With r²SCAN+rVV10, we obtain for NiAlAsSe (R-3m) a magnetic moment of 0.00 μ_B/atom.

Calculations on NbBiSb2Te6 (P1, triclinic) with r²SCAN+rVV10 yield a magnetic moment of 0.00 μ_B/atom.

With DFT-r2SCAN, we obtain for Ti4InNa2Rb2SbTe8 (Cm, monoclinic) (remark: the magnetic order is undecided) a magnetic moment of 0.23 μ_B/atom.

Calculations on GaAuSiF6 (P-1, triclinic) with DFT-r2SCAN yield a magnetic moment of 0.00 μ_B/atom.

With DFT-r2SCAN, we obtain for Ni3BaSe4 (P21/c, monoclinic) (remark: the magnetic order is undecided) a magnetic moment of 0.06 μ_B/atom.

With DFT-r2SCAN, we obtain for Al8Ga6ZnIrSc16 (Fm-3m, cubic) a magnetic moment of 0.00 μ_B/atom.

Calculations on BiCu2V (I4/mmm, tetragonal) with r²SCAN+rVV10 yield a magnetic moment of 0.00 μ_B/atom.

With DFT-r2SCAN, we obtain for Sn2Sr5Ge (Fmmm, orthorhombic) a magnetic moment of 0.00 μ_B/atom.

Calculations on Zr5Co3C (P4/mmm) with DFT-r2SCAN (remark: the magnetic order is undecided) yield a magnetic moment of 0.00 μ_B/atom.

Calculations on strontium zirconate (SrZrO3) (P63/mmc, hexagonal) with DFT-r2SCAN yield a magnetic moment of 0.00 μ_B/atom.

With HSE06+D3, we obtain for As2O3 (R3m) a magnetic moment of 0.00 μ_B/atom.

With DFT-r2SCAN, we obtain for Mn5Be3Si7 (Fmm2) (remark: the magnetic order is undecided) a magnetic moment of 0.07 μ_B/atom.

Calculations on BiIn4Sb3 (P2/m, monoclinic) with r²SCAN+rVV10 yield a magnetic moment of 0.00 μ_B/atom.

Calculations on cubic indium nitride with r²SCAN+rVV10 yield a magnetic moment of 0.00 μ_B/atom.

With DFT-r2SCAN, we obtain for CrZn7Li12Si4O24 (Pm, monoclinic) a magnetic moment of 0.00 μ_B/atom.

With DFT-r2SCAN, we obtain for Nb5Ge4 (Pnma) a magnetic moment of 0.00 μ_B/atom.

With DFT-r2SCAN, we obtain for Ti2SrH6 (Cmcm, orthorhombic) a magnetic moment of 0.00 μ_B/atom.

Calculations on Al4Ge3 (Amm2) with DFT-r2SCAN yield a magnetic moment of 0.00 μ_B/atom.

With r²SCAN+rVV10, we obtain for Ga3Se4 (Amm2, orthorhombic) a magnetic moment of 0.00 μ_B/atom.

With DFT-r2SCAN, we obtain for LaF3 (Pnma) a magnetic moment of 0.00 μ_B/atom.

With DFT-r2SCAN, we obtain for WSc2N4 (Pnma, orthorhombic) a magnetic moment of 0.00 μ_B/atom.

Calculations on Ir2AsO5 (Immm, orthorhombic) with r²SCAN+rVV10 yield a magnetic moment of 0.00 μ_B/atom.

Calculations on ScSi3 (Pmma, orthorhombic) with DFT-r2SCAN yield a magnetic moment of 0.00 μ_B/atom.

With r²SCAN+rVV10, we obtain for yttrium monocarbide (YC) (I4/mmm, tetragonal) a magnetic moment of 0.00 μ_B/atom.